Formula & System & Method & Remark & Isotropic part of the ⁸⁹Y hyperfine tensor [MHz] & Anisotropic ⁸⁹Y hyperfine parameter b (A∥ = a + 2b) [MHz] \\
\hline
cubic yttria & Ge$_{Y}$, charge 0, spin 1/2, on the Y site with 6 O at a mean 2.28 Å, about C3 symmetry, nucleus: Y with 6 O at 2.26 to 2.31 Å, 5.17 Å from the atom with the most spin, mean of 3 alike & DD-PBE0 on HSE06 geometries & this charge is never the stable one; the isotropic part lacks core polarization & -0.49 & -0.03 \\